Calculated properties

Crystal, Space group, System, Method, Remark, Result
Al3YN4, "Cm, monoclinic", "potassium-for-aluminum substitution, ordered-alloy cell, site 2a, N coordination number 4, mean interatomic distance to these N atoms 1.95 Å", HSE06, this charge state isn't settled, "distance from the K atom to its nearest neighbour, N (charge +4) 2.53 Å; displacement of the K atom from the lattice site (charge +4) 1.79 Å; distance from the K atom to its nearest neighbour, N (charge +3) 2.46 Å; displacement of the K atom from the lattice site (charge +3) 1.77 Å; distance from the K atom to its nearest neighbour, N (charge -2) 2.47 Å; displacement of the K atom from the lattice site (charge -2) 0.08 Å"
"TiN/o-ZrO2/TiN stack in short circuit ((001)-oriented Pca2_1 film, Ti-terminated (111) electrodes)", -, "8 cation planes thick, rock-salt TiN strained to fit the film, abrupt single-domain model, polarization counted from cubic fluorite, with 1 O removed for each outermost cation at its top interface, polarized toward the top interface", TASK on r2SCAN+rVV10 geometries, "not checked against measurements; a band edge is near the Fermi level in r2SCAN+rVV10, so carriers may spill into the film; the film became distorted at an interface", out-of-plane electric field in the film (negative if it opposes the polarization) -5.9 MV/cm
amorphous-phase MgAl2O4, -, "one triplet O2 molecule, at the transition state in the bottleneck of one simulation cell, centered 1.05 Å from the nearest atom of the unperturbed glass, shortest contact O···Al 2.02 Å", r2SCAN+rVV10, "a learned potential made the glass; bonds of the glass change; the search can miss sites where the gas takes an electron or reacts; for the intact gas, which may also react with the glass; what the saddle joins is unconfirmed; the gas is partly an ion, which semilocal DFT favours; some of the gas's spin passes to the glass; another electronic state may be lower; a lower path may be missing; the top is approximate, as no saddle converged", harmonic wavenumber of the guest with the glass held still (highest mode) 1070 cm-1; harmonic wavenumber of the guest with the glass held still (2nd highest mode) 410 cm-1; harmonic wavenumber of the guest with the glass held still (3rd highest mode) 380 cm-1; harmonic wavenumber of the guest with the glass held still (4th highest mode) 290 cm-1; harmonic wavenumber of the guest with the glass held still (5th highest mode) 250 cm-1
V_O defect in the interface region of HfO2 on GaAs(110), -, "5.4 Å deep in a-HfO2 from interface 1 (top (110) surface of GaAs), 3-fold Hf-coordinated site", HSE06, one site in one model; a metastable level; the glass itself may hold the carrier; not converged with the cell's size; a lower structure may be missing; this method missed its lab check; includes rebonding, mass-weighted displacement ΔQ between the charge states (+2/+1) 7.0 amu^½ Å
reaction Ir(hfac)(CO)2(g) + BH3(g) → Ir(s) + BH2OC(CF3)(CHC(CF3)(O))(g) + 2 CO(g) + 1/2 H2(g), -, hfac: hexafluoroacetylacetonate, ωB97M-V with measured sublimation enthalpies, this method missed its lab check, reaction enthalpy at 298 K -1.07 eV
amorphous-phase Hf2Si2O5N2, -, "reaction Hf-O + NH3 → Hf-NH2 + H-O of one molecule with one Hf-O bond, one reaction site selected for a low transition state, bond length 2.24 Å, 6 O on the attacked Hf, 1 Si and 2 Hf on the leaving O, angles to that bond at O of 98° and 142°", r2SCAN+rVV10, this method missed its lab check on reaction energies; a learned potential made the glass; other bonds change too; the search is unsure in glasses with a metal; includes a lasting rearrangement of the glass, "free energy of reaction (each gas at 1 bar, 25 °C) 0.06 eV; free energy of reaction (each gas at 1 bar, 400 °C) 0.72 eV; free energy of reaction (each gas at 1 bar, 900 °C) 1.56 eV"
m-ZrO2, -, "niobium-for-zirconium substitution, charge 0, spin 1/2, about C1 symmetry, nucleus: O with 1 Nb at 2.00 Å and 2 Zr at 2.10 to 2.15 Å, 2.0 Å from the atom with the most spin", r2SCAN on HSE06 geometries, "the sign means little, as η is near 1", quadrupole coupling eQVzz/h of ¹⁷O 1.52 MHz
reaction TaCp(CO)3* → Ta(CO)3* + (Cp)* on N-terminated ε-TaN(10-11), -, -, RPBE//rev-vdW-DF2, this method puts whole depositions too far uphill, reaction energy (each species adsorbed separately) -0.13 eV